Computed values

H_i in amorphous InGaZnO4 generated with a cooling rate of 270 K/ps by hybrid DFT (HSE06) (remark: a learned potential made the glass; not checked against measurements; the RPA puts such levels lower in energy) -> standard deviation across defect sites of the +1/-1 thermodynamic transition level (non-hydride configurations excluded at charge -1) 0.19 eV
H at an interstitial site in amorphous In-Ga-Zn oxide (In:Ga:Zn = 1:3:6 at. ratio) by DD-PBE0 (remark: a learned potential made the glass; not checked against measurements) -> standard deviation across defect sites of the +1/-1 thermodynamic transition level (non-hydride configurations excluded at charge -1) 0.20 eV